First-principles data

1. Sc$_{2}$InGaO$_{6}$ (R3), 75% unlike-species pairs, R3 ordering: PBE0 (remark: doubtful: it includes the strain energy of another functional's geometry) energy relative to the R3 order with 100% unlike pairs -2.598 meV/atom